DFT-LDA gives vacancy-compensated Sr-doped Pca2₁ ZrO₂, Sr on 3.12% of cation sites and vacancies on 1.56% of O sites ((001) film, -1% biaxial strain, one Zr₃₁SrO₆₃ SQS) (remark: not checked against measurements) a mean static permittivity (at fixed strain) of 24.1, a static permittivity normal to the film (at fixed strain) of 26.6, a mean optical permittivity of 5.43, a static permittivity along the long axis a (at fixed strain) of 20.6, a static permittivity along b (at fixed strain) of 25.0 and a static permittivity along the polar axis c (at fixed strain) of 26.6. r²SCAN+rVV10 with PBEsol's Born charges and ε∞ predicts that Be-doped rock-salt MgO (1 Be replacing Mg in 16 formula units) ((001) film clamped to the lattice of VN, space group Cm, pseudocubic axes a ≤ b, single domain at 0 K and fixed strain) (remark: this method missed its lab check; r2SCAN+rVV10 misses the rise in permittivity seen in real (Be,Mg)O films) has a mean static permittivity of 9.95, a static permittivity normal to the film of 11.7, a static permittivity along a of 9.07, a static permittivity along b of 9.07 and a static permittivity along c of 11.7. HSE06 hybrid DFT gives monoclinic (P21/c) ZrO2 with Y on 3.12% of the cation sites and Ta on 3.12% of the cation sites (stress-free, one quasi-random Zr30YTaO64 cell) a mean static permittivity (at fixed strain) of 19.4, a lowest principal static permittivity (at fixed strain) of 16.3, a middle principal static permittivity (at fixed strain) of 20.1 and a highest principal static permittivity (at fixed strain) of 21.9. r²SCAN+rVV10 predicts that polar orthorhombic (Pca21) HfO2 with Si on 6.25% of the cation sites ((111) film at +1% biaxial strain, one quasi-random Hf30Si2O64 cell) (remark: not checked against measurements) has a mean static permittivity (at fixed strain) of 24.6, a static permittivity normal to the film (at fixed strain) of 24.3, a mean optical permittivity of 4.63, a static permittivity along the long axis a (at fixed strain) of 18.8, a static permittivity along b (at fixed strain) of 27.5 and a static permittivity along the polar axis c (at fixed strain) of 27.6. DFT-LDA predicts that Zr-alloyed polar Pca2₁ HfO₂ with Zr on 50% of cation sites (cell and ions relaxed to zero stress, single Hf₁₆Zr₁₆O₆₄ SQS cell) has a mean static permittivity (at fixed strain) of 22.7, a static permittivity along the long axis a (at fixed strain) of 20.1, a static permittivity along b (at fixed strain) of 25.1 and a static permittivity along the polar axis c (at fixed strain) of 23.0. r2SCAN meta-GGA gives tetragonal (P42/nmc) Hf0.5Zr0.5O2 with Al on 6.25% of the cation sites, Y on 6.25% of the cation sites and compensating vacancies on 3.12% of the O sites (stress-free, one quasi-random Hf14Zr14Al2Y2O62 cell) (remark: the same calculation in r2SCAN+rVV10 missed its lab check; the tetragonal cell is distorted, and is tetragonal only on average) a mean static permittivity (at fixed strain) of 27.6, a lowest principal static permittivity (at fixed strain) of 24.0, a middle principal static permittivity (at fixed strain) of 27.5 and a highest principal static permittivity (at fixed strain) of 31.4. r²SCAN+rVV10 predicts that tetragonal (P42/nmc) HfO2 with Y on 12.5% of the cation sites and compensating vacancies on 3.12% of the O sites, with the dopants filling adjacent cation planes in turn, normal to the polar phase's a axis (stress-free, Hf28Y4O62 cell) (remark: this method missed its lab check; the tetragonal cell is distorted, and is tetragonal only on average) has a mean static permittivity (at fixed strain) of 30.2, a lowest principal static permittivity (at fixed strain) of 21.7, a middle principal static permittivity (at fixed strain) of 28.8 and a highest principal static permittivity (at fixed strain) of 40.1. DFT-LDA gives monoclinic (P21/c) ZrO2 with Y on 6.25% of the cation sites and Ta on 6.25% of the cation sites (clamped to the polar phase's (001) plane at 0% biaxial strain, in its own lowest orientation, one quasi-random Zr28Y2Ta2O64 cell) (remark: not checked against measurements) a mean static permittivity (at fixed strain) of 19.7, a static permittivity normal to the film (at fixed strain, with its long axis along the film's normal and its twofold axis in the film's plane) of 16.2, a mean optical permittivity of 5.32, a lowest principal static permittivity (at fixed strain) of 16.0, a middle principal static permittivity (at fixed strain) of 21.0 and a highest principal static permittivity (at fixed strain) of 22.2. DFT-LDA predicts that m-ZrO₂ (space group P21/c) with substitutional Y at 6.25% and Ti at 3.12% of cation sites plus charge-compensating vacancies at 1.56% of O sites (cell and ions relaxed to zero stress, single Zr₂₉Y₂TiO₆₃ SQS cell) has a mean static permittivity (at fixed strain) of 19.4, a lowest principal static permittivity (at fixed strain) of 16.5, a middle principal static permittivity (at fixed strain) of 19.9 and a highest principal static permittivity (at fixed strain) of 21.7. HSE06 hybrid DFT gives P21/c ZrO₂ with 3.12% of the cations replaced by C (cell and ions relaxed to zero stress, single Zr₃₁CO₆₄ SQS cell) a mean static permittivity (at fixed strain) of 18.6, a lowest principal static permittivity (at fixed strain) of 16.2, a middle principal static permittivity (at fixed strain) of 19.3 and a highest principal static permittivity (at fixed strain) of 20.3. r2SCAN meta-GGA predicts that P42/nmc-phase ZrO₂ whose cation sites are 6.25% Sc and whose O sites are 1.56% vacant, the vacancies compensating the dopant (polar-phase (111) in-plane lattice, ε∥ = +2%, this phase in its lowest-energy epitaxial orientation, single quasirandom Zr₃₀Sc₂O₆₃ supercell) (remark: the same calculation in r2SCAN+rVV10 missed its lab check; the tetragonal cell is distorted, and is tetragonal only on average) has a mean static permittivity (at fixed strain) of 33.9, a static permittivity normal to the film (at fixed strain, with its fourfold axis at about 55° to the film's normal) of 27.6, a lowest principal static permittivity (at fixed strain) of 19.8, a middle principal static permittivity (at fixed strain) of 33.0 and a highest principal static permittivity (at fixed strain) of 48.9. r²SCAN+rVV10 gives Al-doped monoclinic HfO₂ (P21/c) with Al on 6.25% of cation sites and charge-compensating vacancies on 1.56% of O sites (polar-phase (001) in-plane lattice, ε∥ = -1%, this phase in its lowest-energy epitaxial orientation, single quasirandom Hf₃₀Al₂O₆₃ supercell) (remark: not checked against measurements) a mean static permittivity (at fixed strain) of 16.9, a static permittivity normal to the film (at fixed strain, with its long axis along the film's normal and its twofold axis in the film's plane) of 14.7, a mean optical permittivity of 4.51, a lowest principal static permittivity (at fixed strain) of 14.2, a middle principal static permittivity (at fixed strain) of 17.8 and a highest principal static permittivity (at fixed strain) of 18.5. DFT (PBEsol) gives monoclinic (P21/c) ZrO2 with Ba on 9.38% of the cation sites and compensating vacancies on 4.69% of the O sites (stress-free, one quasi-random Zr29Ba3O61 cell) a mean static permittivity (at fixed strain) of 21.5, a lowest principal static permittivity (at fixed strain) of 18.0, a middle principal static permittivity (at fixed strain) of 23.0 and a highest principal static permittivity (at fixed strain) of 23.6. r²SCAN+rVV10 predicts that monoclinic (P21/c) ZrO2 with La on 6.25% of the cation sites and compensating vacancies on 1.56% of the O sites (clamped to the polar phase's (001) plane at +3% biaxial strain, in its own lowest orientation, one quasi-random Zr30La2O63 cell) (remark: not checked against measurements) has a mean static permittivity (at fixed strain) of 21.2, a static permittivity normal to the film (at fixed strain, with its long axis in the film's plane and its twofold axis in the film's plane) of 23.5, a mean optical permittivity of 4.82, a lowest principal static permittivity (at fixed strain) of 18.1, a middle principal static permittivity (at fixed strain) of 22.0 and a highest principal static permittivity (at fixed strain) of 23.5. DFT (PBEsol) gives tetragonal (P42/nmc) ZrO2 with Ba on 3.12% of the cation sites and compensating vacancies on 1.56% of the O sites (clamped to the polar phase's (111) plane at +1% biaxial strain, in its own lowest orientation, one quasi-random Zr31BaO63 cell) (remark: the same calculation in r2SCAN+rVV10 missed its lab check; the tetragonal cell is distorted, and is tetragonal only on average) a mean static permittivity (at fixed strain) of 34.9, a static permittivity normal to the film (at fixed strain, with its fourfold axis at about 55° to the film's normal) of 32.0, a lowest principal static permittivity (at fixed strain) of 24.6, a middle principal static permittivity (at fixed strain) of 35.7 and a highest principal static permittivity (at fixed strain) of 44.2. DFT (PBEsol) predicts that Tm-doped monoclinic ZrO₂ (P21/c) with Tm on 12.5% of cation sites and charge-compensating vacancies on 3.12% of O sites (cell and ions relaxed to zero stress, single Zr₂₈Tm₄O₆₂ SQS cell) has a mean static permittivity (at fixed strain) of 19.4, a lowest principal static permittivity (at fixed strain) of 17.0, a middle principal static permittivity (at fixed strain) of 19.8 and a highest principal static permittivity (at fixed strain) of 21.6. r2SCAN meta-GGA predicts that Ge-alloyed polar Pca2₁ Hf₀.₅Zr₀.₅O₂ with Ge on 6.25% of cation sites ((001) film, -1% biaxial strain, one Hf₁₅Zr₁₅Ge₂O₆₄ SQS) (remark: not checked against measurements) has a mean static permittivity (at fixed strain) of 23.9, a static permittivity normal to the film (at fixed strain) of 26.9, a mean optical permittivity of 4.83, a static permittivity along the long axis a (at fixed strain) of 19.3, a static permittivity along b (at fixed strain) of 25.6 and a static permittivity along the polar axis c (at fixed strain) of 26.9. r2SCAN meta-GGA predicts that monoclinic (P21/c) Hf0.75Zr0.25O2 with uncompensated vacancies on 6.25% of the O sites (stress-free, one quasi-random Hf24Zr8O60 cell) (remark: not checked against measurements) has a mean static permittivity (at fixed strain) of 18.8, a mean optical permittivity of 5.47, a lowest principal static permittivity (at fixed strain) of 15.6, a middle principal static permittivity (at fixed strain) of 19.3 and a highest principal static permittivity (at fixed strain) of 21.6. DFT (PBEsol) predicts that anatase TiO2 with 1 Al for Ti and 1 Sb for Ti in 8 formula units (lowest arrangement found, stress-free, space group P-42m, the ideal anatase cell's axes a ≤ b, single domain at 0 K and fixed strain) (remark: the same calculation in r2SCAN+rVV10 missed its lab check) has a mean static permittivity of 33.2, a static permittivity along a of 40.4, a static permittivity along b of 40.4 and a static permittivity along c of 18.8. DFT (PBEsol) gives polar orthorhombic (Pca21) ZrO2 with Er on 6.25% of the cation sites and compensating vacancies on 1.56% of the O sites (stress-free, one quasi-random Zr30Er2O63 cell) a mean static permittivity (at fixed strain) of 26.4, a static permittivity along the long axis a (at fixed strain) of 22.3, a static permittivity along b (at fixed strain) of 28.2 and a static permittivity along the polar axis c (at fixed strain) of 28.8. DFT-LDA predicts that Ca-doped monoclinic Hf₀.₅Zr₀.₅O₂ (P21/c) with Ca on 3.12% of cation sites and charge-compensating vacancies on 1.56% of O sites (polar-phase (001) in-plane lattice, ε∥ = 0%, this phase in its lowest-energy epitaxial orientation, single quasirandom Zr₁₆Hf₁₅CaO₆₃ supercell) (remark: not checked against measurements) has a mean static permittivity (at fixed strain) of 18.2, a static permittivity normal to the film (at fixed strain, with its long axis along the film's normal and its twofold axis in the film's plane) of 15.2, a mean optical permittivity of 5.10, a lowest principal static permittivity (at fixed strain) of 15.0, a middle principal static permittivity (at fixed strain) of 19.4 and a highest principal static permittivity (at fixed strain) of 20.2. DFT-LDA predicts that m-Hf₀.₅Zr₀.₅O₂ (space group P21/c) with substitutional Al at 12.5% and Ti at 6.25% of cation sites plus charge-compensating vacancies at 3.12% of O sites (cell and ions relaxed to zero stress, single Hf₁₃Zr₁₃Al₄Ti₂O₆₂ SQS cell) has a mean static permittivity (at fixed strain) of 18.3, a lowest principal static permittivity (at fixed strain) of 15.8, a middle principal static permittivity (at fixed strain) of 18.7 and a highest principal static permittivity (at fixed strain) of 20.3. DFT-LDA gives ZrO₂ in space group Pca2₁ (No. 29) ((111) film, biaxial in-plane strain of -1%) (remark: not checked against measurements) a mean static permittivity (at fixed strain) of 23.9, a static permittivity normal to the film (at fixed strain) of 24.5, a mean optical permittivity of 5.51, a static permittivity along the long axis a (at fixed strain) of 20.7, a static permittivity along b (at fixed strain) of 25.8 and a static permittivity along the polar axis c (at fixed strain) of 25.0. DFT-LDA predicts that Pb-doped monoclinic HfO₂ (P21/c) with Pb on 3.12% of cation sites and charge-compensating vacancies on 1.56% of O sites (cell and ions relaxed to zero stress, single Hf₃₁PbO₆₃ SQS cell) has a mean static permittivity (at fixed strain) of 18.1, a lowest principal static permittivity (at fixed strain) of 14.9, a middle principal static permittivity (at fixed strain) of 18.9 and a highest principal static permittivity (at fixed strain) of 20.4. r2SCAN meta-GGA gives Al-doped monoclinic Hf₀.₅Zr₀.₅O₂ (P21/c) with Al on 6.25% of cation sites and charge-compensating vacancies on 1.56% of O sites (polar-phase (001) in-plane lattice, ε∥ = -2%, this phase in its lowest-energy epitaxial orientation, single quasirandom Hf₁₅Zr₁₅Al₂O₆₃ supercell) (remark: not checked against measurements) a mean static permittivity (at fixed strain) of 18.1, a static permittivity normal to the film (at fixed strain, with its long axis along the film's normal and its twofold axis in the film's plane) of 15.9, a mean optical permittivity of 4.63, a lowest principal static permittivity (at fixed strain) of 15.1, a middle principal static permittivity (at fixed strain) of 18.8 and a highest principal static permittivity (at fixed strain) of 20.3. r2SCAN meta-GGA gives P21/c ZrO₂ with 37.5% of the cations replaced by Ti (cell and ions relaxed to zero stress, single Zr₂₀Ti₁₂O₆₄ SQS cell) a mean static permittivity (at fixed strain) of 25.7, a lowest principal static permittivity (at fixed strain) of 18.7, a middle principal static permittivity (at fixed strain) of 25.7 and a highest principal static permittivity (at fixed strain) of 32.8. HSE06 hybrid DFT predicts that gadolinium–scandium co-doped tetragonal Hf₀.₅Zr₀.₅O₂ (P42/nmc), on 6.25% and 6.25% of cation sites respectively, with 3.12% of O sites vacant as compensation (cell and ions relaxed to zero stress, single Hf₁₄Zr₁₄Gd₂Sc₂O₆₂ SQS cell) (remark: the same calculation in r2SCAN+rVV10 missed its lab check; the tetragonal cell is distorted, and is tetragonal only on average) has a mean static permittivity (at fixed strain) of 34.8, a lowest principal static permittivity (at fixed strain) of 21.7, a middle principal static permittivity (at fixed strain) of 33.2 and a highest principal static permittivity (at fixed strain) of 49.5. r²SCAN+rVV10 with PBEsol's Born charges and ε∞ gives RP Sr₂TiO₄ (single-domain I4/mmm phase at 0 K, (001) thin film with 0% in-plane biaxial strain, axes as in the undistorted RP cell, a ≤ b, strain held fixed) (remark: this method missed its lab check) a mean static permittivity of 53.1, a static permittivity normal to the film of 18.9, a static permittivity along a of 70.2, a static permittivity along b of 70.2 and a static permittivity along c of 18.9. r²SCAN+rVV10 with PBEsol's Born charges and ε∞ gives a superlattice of alternating (001) layers of anatase TiO₂ and ZrO₂ (2 and 2 cation planes in turn, stress-free, space group P21/m, the ideal anatase cell's axes a ≤ b, single domain at 0 K and fixed strain) (remark: this method missed its lab check) a mean static permittivity of 26.4, a static permittivity normal to the layers of 18.2, a static permittivity along a of 38.5, a static permittivity along b of 22.3 and a static permittivity along c of 18.6. r²SCAN+rVV10 gives P21/c ZrO₂ with 12.5% of the cations replaced by Te (cell and ions relaxed to zero stress, single Zr₂₈Te₄O₆₄ SQS cell) a mean static permittivity (at fixed strain) of 23.8, a lowest principal static permittivity (at fixed strain) of 19.3, a middle principal static permittivity (at fixed strain) of 24.5 and a highest principal static permittivity (at fixed strain) of 27.5. DFT (PBEsol) predicts that perovskite-type SrTiO₃ in which calcium replaces 4 of the strontium atoms in 8 formula units (one quasi-random cell, (001) film clamped to the lattice of SrMoO3, space group Pm, pseudocubic axes a ≤ b, single domain at 0 K and fixed strain) (remark: the same calculation in r2SCAN+rVV10 missed its lab check; the perovskite cell's tilts and polarity may come from its cation order; for one orientation of the dopants; the cell is polar, so this may be a frozen ferroelectric's response; omits the quantum motion that keeps real SrTiO3 non-polar) has a mean static permittivity of 50.6, a static permittivity normal to the film of 58.2, a static permittivity along a of 32.3, a static permittivity along b of 61.3 and a static permittivity along c of 58.2. r²SCAN+rVV10 gives P42/nmc-phase Hf₀.₅Zr₀.₅O₂ whose cation sites are 6.25% La and whose O sites are 1.56% vacant, the vacancies compensating the dopant (polar-phase (001) in-plane lattice, ε∥ = -1%, this phase in its lowest-energy epitaxial orientation, single quasirandom Hf₁₅Zr₁₅La₂O₆₃ supercell) (remark: this method missed its lab check; the tetragonal cell is distorted, and is tetragonal only on average) a mean static permittivity (at fixed strain) of 53.7, a static permittivity normal to the film (at fixed strain, with its fourfold axis in the film's plane) of 52.9, a lowest principal static permittivity (at fixed strain) of 20.9, a middle principal static permittivity (at fixed strain) of 50.5 and a highest principal static permittivity (at fixed strain) of 89.8.